Calculated properties

* Ga3SeS [P2/m]: WC near-Fermi-level density of states (DOS, window half-width ≈ 0.2 eV) 0.268 states/eV per atom
* InGaPSb [P3m1], -3% biaxial strain in the (0001) plane, other dimensions held: hybrid DFT (HSE06) near-Fermi-level density of states (DOS, window half-width ≈ 0.2 eV) 0.080 states/eV per atom